{"formula": "SrAs (10-10) grown on B6P (10-11)", "xc": "r2SCAN+rVV10 with HSE06 band edges", "valence band step from the substrate to the film [eV]": 1.34, "conduction band step from the substrate to the film [eV]": -1.29}
{"formula": "NbAs (101)/SiC (110) [F-43m] interface", "xc": "r2SCAN+rVV10", "shortest interatomic distance across the interface [angstrom]": 1.98, "dipole potential step across the interface [eV]": -0.54}
{"formula": "NiRe gate electrode on a-SiO2", "xc": "r2SCAN", "remark": "a learned potential made the glass", "effective work function of the metal on the dielectric [eV]": 4.218, "work function of the separated electrode [eV]": 4.494, "unrelaxed work of separation [J m-2]": 0.735}
{"formula": "CaF2 (111) grown on Ge (111)", "xc": "r2SCAN+rVV10 with HSE06 band edges", "valence band step from the substrate to the film [eV]": -4.77, "conduction band step from the substrate to the film [eV]": 4.05}
{"formula": "LaSF (001) grown on SrBr2 (001)", "xc": "r2SCAN+rVV10 with HSE06 band edges", "valence band step from the substrate to the film [eV]": 0.49, "conduction band step from the substrate to the film [eV]": -2.67}
{"formula": "Im-3m Fe(100) on Fm-3m LaP(100)", "xc": "r2SCAN+rVV10 with HSE06 band edges", "remark": "this method failed a lab check: a barrier's change between two metals on one substrate", "Schottky barrier to the conduction band [eV]": -0.46, "Schottky barrier to the valence band [eV]": 0.54}
{"formula": "TiSi on Si(001), with segregated O", "xc": "r2SCAN", "specific interface energy γi [J m-2]": 0.76}
{"formula": "crystalline Mo3TaN4 gate electrode on a-Al2O3", "xc": "r2SCAN with HSE06 band edges", "remark": "a learned potential made the glass; doubtful", "Schottky barrier to the valence band [eV]": 4.609}
{"formula": "ScF3 (100)/DyCl3 (001) interface", "xc": "r2SCAN+rVV10", "ideal work of separation (W_sep) [J m-2]": 0.75, "shortest interatomic distance across the interface [angstrom]": 2.18, "dipole potential step across the interface [eV]": -0.07}
{"formula": "SrZr0.5Ti0.5O3/SrSn0.25Ti0.75O3 on SrTiO3(001)", "xc": "a dielectric-dependent hybrid+SOC", "valence band step from the second layer to the first layer [eV]": -0.172, "calculated band gap Eg of the first layer [eV]": 4.705, "calculated band gap Eg of the second layer [eV]": 3.813}
{"formula": "Ni2In3/ZnS (001) stack", "xc": "r2SCAN", "specific interface energy γi [J m-2]": 0.69}
{"formula": "InAs (100) grown on InP (100), lattice match 2", "xc": "HSE06", "remark": "this method missed its lab check", "conduction band step from the substrate to the film [eV]": -0.71, "experiment": "the interface of InP with InAs: conduction band offset 0.5 eV (InP's edge is the higher)"}
{"formula": "Cr/Si (100) stack", "xc": "r2SCAN", "specific interface energy γi [J m-2]": 0.89}
{"formula": "Y2C on Ge(110)", "xc": "r2SCAN", "specific interface energy γi [J m-2]": -0.86}
{"formula": "a-PO2.14N0.24/monolayer WS2", "xc": "dielectric-dependent PBE0", "remark": "a learned potential made the glass; this method failed its lab check", "calculated gate dielectric bandgap [eV]": 8.677}
{"formula": "Ba2ZnN2 (001) grown on AgAlS2 (101)", "xc": "r2SCAN+rVV10 with HSE06 band edges", "valence band step from the substrate to the film [eV]": 2.32, "conduction band step from the substrate to the film [eV]": 0.32}
{"formula": "Ir3Lu on amorphous HfO2", "xc": "r2SCAN with HSE06 band edges", "remark": "a learned potential made the glass; doubtful", "Schottky barrier to the valence band [eV]": 3.663}
{"formula": "Mo (110) on a Ti-terminated 312 MAX-structured Ti3AlC2 (0001) substrate", "xc": "r2SCAN+rVV10", "separation work [J m-2]": 4.87, "adhesion energy Wad (capped at twice the metal's surface energy) [J m-2]": 4.87, "wetting angle [deg]": 64, "equilibrium interface separation deq [angstrom]": 2.46}
{"formula": "δ-NbN (100)/YF3 (010)", "xc": "r2SCAN+rVV10 with HSE06 band edges", "remark": "this method failed a lab check: a barrier's change between two metals on one substrate", "Schottky barrier to the conduction band [eV]": 2.64, "Schottky barrier to the valence band [eV]": 7.67}
{"formula": "HoTl (110)/Pd2Si (11-21) interface", "xc": "r2SCAN+rVV10", "ideal work of separation (W_sep) [J m-2]": 2.46, "shortest interatomic distance across the interface [angstrom]": 2.69, "Φ(film) − Φ(substrate) [eV]": -1.30}
{"formula": "Zr (0001) on an Al-terminated 211 MAX-structured Ti2AlC (0001) substrate", "xc": "r2SCAN+rVV10", "remark": "this method failed its lab check", "separation work [J m-2]": 3.46, "adhesion energy Wad (capped at twice the metal's surface energy) [J m-2]": 3.46, "wetting angle [deg]": 39}
{"formula": "Pm-3m BaMoO3(100) on P3121 Te(10-10)", "xc": "r2SCAN+rVV10", "shortest interatomic distance across the interface [angstrom]": 2.68, "dipole potential step across the interface [eV]": -1.30}
{"formula": "antimonene on ZnPS3", "xc": "r2SCAN+rVV10 with HSE06 band edges", "remark": "this method failed a lab check: barrier for holes", "valence band step from the top layer to the bottom layer [eV]": -1.935}
{"formula": "Mo2N (001)/TiCoSb (100) interface", "xc": "r2SCAN+rVV10", "remark": "this method failed a lab check: work of separation", "ideal work of separation (W_sep) [J m-2]": 2.89}